Calculated properties

reaction Zr(CH3O)(MeCp)2(CH3)(g) + 3 Al(CH3)3(g) → ZrAl3(s) + 7/3 cyclo[C(CH2)CHCHCHCH](g) + CO(g) + 1/2 H2(g) + 8 CH4(g) by optB88-vdW//rev-vdW-DF2 (remark: this method missed its lab check, putting depositions too far uphill) -> reaction energy without zero-point or thermal corrections 2.39 eV, reaction free energy at 200 °C with each gas at 1 bar -1.92 eV, reaction free energy at 300 °C with each gas at 1 bar -2.75 eV, reaction free energy at 400 °C with each gas at 1 bar -3.55 eV
reaction Cu(acac)2(g) + SiH(CH3)3(g) → Cu(s) + Si(CH3)3(OC(CH3)(CHC(CH3)(O)))(g) + Hacac(g), Hacac: acetylacetone (enol), acac: acetylacetonate by optB88-vdW//rev-vdW-DF2 (remark: this method missed its lab check, putting depositions too far uphill) -> reaction energy without zero-point or thermal corrections -1.44 eV, reaction free energy at 200 °C with each gas at 1 bar -1.48 eV, reaction free energy at 300 °C with each gas at 1 bar -1.50 eV, reaction free energy at 400 °C with each gas at 1 bar -1.53 eV
reaction Ru(EtCp)(dmpd)(g) + 13/3 HCHO(g) → Ru(s) + 7 C2H2(g) + 13/3 CO(g) + 22/3 H2(g), dmpd: 2,4-dimethylpentadienyl by optB88-vdW//rev-vdW-DF2 (remark: this method missed its lab check, putting depositions too far uphill) -> reaction energy without zero-point or thermal corrections 18.52 eV, reaction free energy at 200 °C with each gas at 1 bar 7.20 eV, reaction free energy at 300 °C with each gas at 1 bar 5.26 eV, reaction free energy at 400 °C with each gas at 1 bar 3.29 eV
reaction WO2Cl2(g) + 2/3 NH3(g) → W(s) + 1/3 N2(g) + O2(g) + 2 HCl(g) by r2SCAN+rVV10//rev-vdW-DF2 (remark: this method missed its lab check, putting depositions too far uphill) -> reaction energy without zero-point or thermal corrections 6.19 eV, reaction free energy at 200 °C with each gas at 1 bar 4.97 eV, reaction free energy at 300 °C with each gas at 1 bar 4.76 eV, reaction free energy at 400 °C with each gas at 1 bar 4.55 eV
the reaction Co(acac)2(g) + 2 SiH2Cl2(g) → CoSi2(s) + 2 CH3CCH(g) + 2 HCHO(g) + 2 CO(g) + H2(g) + 4 HCl(g), acac: acetylacetonate by RPBE//rev-vdW-DF2 (remark: this method missed its lab check, putting depositions too far uphill) -> reaction energy without zero-point or thermal corrections 8.65 eV, reaction free energy at 200 °C with each gas at 1 bar 2.16 eV, reaction free energy at 300 °C with each gas at 1 bar 0.98 eV, reaction free energy at 400 °C with each gas at 1 bar -0.21 eV
the reaction Cu(hfac)(cod)(g) + Al(CH3)3(g) + 10 H2(g) → CuAl(s) + cod(g) + CH3CCH(g) + C2H4(g) + 3 CH4(g) + 2 H2O(g) + 6 HF(g), cod: 1,5-cyclooctadiene, hfac: hexafluoroacetylacetonate by optB88-vdW//rev-vdW-DF2 (remark: this method missed its lab check, putting depositions too far uphill) -> reaction energy without zero-point or thermal corrections -4.63 eV, reaction free energy at 200 °C with each gas at 1 bar -5.53 eV, reaction free energy at 300 °C with each gas at 1 bar -5.99 eV, reaction free energy at 400 °C with each gas at 1 bar -6.42 eV
reaction Ir(hfac)(CO)2(g) + 1/2 SiH(CH3)3(g) → Ir(s) + 1/2 Si(CH3)3(OC(CF3)(CHC(CF3)(O)))(g) + 1/2 Hhfac(g) + 2 CO(g), Hhfac: hexafluoroacetylacetone (enol), hfac: hexafluoroacetylacetonate by r2SCAN+rVV10//rev-vdW-DF2 (remark: this method missed its lab check, putting depositions too far uphill) -> reaction energy without zero-point or thermal corrections 0.89 eV, reaction free energy at 200 °C with each gas at 1 bar -0.30 eV, reaction free energy at 300 °C with each gas at 1 bar -0.54 eV, reaction free energy at 400 °C with each gas at 1 bar -0.77 eV
reaction Hf(N(CH3)2)4(g) + SiH2Cl2(g) → HfSi(s) + 4 CH3NCH2(g) + 2 H2(g) + 2 HCl(g) by r2SCAN+rVV10//rev-vdW-DF2 (remark: this method missed its lab check, putting depositions too far uphill) -> reaction energy without zero-point or thermal corrections 7.07 eV, reaction free energy at 200 °C with each gas at 1 bar 2.50 eV, reaction free energy at 300 °C with each gas at 1 bar 1.69 eV, reaction free energy at 400 °C with each gas at 1 bar 0.88 eV